Calculated properties

DFT (r2SCAN) gives the (11-20) surface of TaN [P-6m2] (WC-type structure, 16.1 Å slab, with a stepped cut in a cell of 2.88 × 10.17 Å, on one of the slab's two faces, for the Ta atom 1.76 Å below the outermost atom) (remark: r2SCAN probably overstates the clean faces' magnetism) a Bader charge of 2.06 e, a shortest Ta-N distance of 2.125 Å and an atomic magnetic moment of 0.00 μB.